Computed values

compound & space group & case & functional & remark & result \\
\hline
1T-HfTe2 & P-3m1 & Cd substituting for Hf, 1 in 9 & HSE06+D3(BJ) & - & density of electronic states g(E) within roughly 0.4 eV on either side of the Fermi level 0.230 states/eV per atom \\
Pt$_{8}$Al$_{21}$ & I4$_{1}$/a, tetragonal & $\mathrm{Ni_{Pt}}$ (10-fold site), site fraction 1/16 & BLYP & - & density of electronic states g(E) within roughly 0.4 eV on either side of the Fermi level 0.216 states/eV per atom \\
Ba$_{4}$Sr$_{4}$Ca$_{5}$ & P$\bar{1}$, triclinic & - & HSE12s & - & density of electronic states g(E) within roughly 0.4 eV on either side of the Fermi level 1.217 states/eV per atom \\
Pd$_{5}$Al$_{3}$ & Pbam, orthorhombic & - & optB86b-vdW & - & density of electronic states g(E) within roughly 0.4 eV on either side of the Fermi level 0.335 states/eV per atom \\
Zr2NbPd & P4/mmm & - & r2SCAN & - & density of electronic states g(E) within roughly 0.4 eV on either side of the Fermi level 0.879 states/eV per atom \\
Ti$_{4}$Co$_{3}$Pd & R$\bar{3}$m, rhombohedral & - & r2SCAN & - & density of electronic states g(E) within roughly 0.4 eV on either side of the Fermi level 0.839 states/eV per atom; spin polarization P close to the Fermi level 11.64 %; max. atomic spin moment m$_{s}$ 1.519 Bohr magnetons \\
Pt$_{8}$Au & I4/mmm, tetragonal & $\mathrm{Pd_{Pt}}$ (next to 1 Au and 11 Pt), site fraction 1/24 & LDA & - & density of electronic states g(E) within roughly 0.4 eV on either side of the Fermi level 1.509 states/eV per atom \\
MgV$_{2}$Ga$_{4}$ & I4/mmm, tetragonal & $\mathrm{Ta_{V}}$, site fraction 1/8 & r2SCAN & doubtful: the cells may be in different spin or electronic states, so their differences needn't come from the stated change & density of electronic states g(E) within roughly 0.4 eV on either side of the Fermi level 0.264 states/eV per atom \\
Sr2Au4CuSi3 & P-4m2 & Ag substituting for Au (site 2 of 3), 1 in 12 & OFR2 & - & density of electronic states g(E) within roughly 0.4 eV on either side of the Fermi level 0.352 states/eV per atom \\
RuCoAl$_{2}$ & Cmmm, orthorhombic & - & HSE06 & - & density of electronic states g(E) within roughly 0.4 eV on either side of the Fermi level 0.303 states/eV per atom \\
Y$_{3}$ZrO & R$\bar{3}$m, rhombohedral & - & HSE06 & - & density of electronic states g(E) within roughly 0.4 eV on either side of the Fermi level 1.023 states/eV per atom \\
rock salt ScSe & Fm$\bar{3}$m, cubic & - & HSE06 & - & density of electronic states g(E) within roughly 0.4 eV on either side of the Fermi level 0.518 states/eV per atom \\
Sn$_{3}$Si$_{7}$ & Imm2, orthorhombic & - & HISS & - & density of electronic states g(E) within roughly 0.4 eV on either side of the Fermi level 0.045 states/eV per atom \\
HfFeNiSi$_{2}$ & I$\bar{4}$m2, tetragonal & $\mathrm{Zn_{Si}}$, site fraction 1/10 & SG4 & - & density of electronic states g(E) within roughly 0.4 eV on either side of the Fermi level 0.615 states/eV per atom \\
MgPtSn & P-62m & Al substituting for Pt (next to 3 Mg and 6 Sn), 1 in 9 & r2SCAN+rVV10 & - & density of electronic states g(E) within roughly 0.4 eV on either side of the Fermi level 0.312 states/eV per atom \\
HfZr6In & P-6m2 & Ta substituting for Zr (site 1 of 2), 16.7% Ta & PBEsol & - & density of electronic states g(E) within roughly 0.4 eV on either side of the Fermi level 1.035 states/eV per atom \\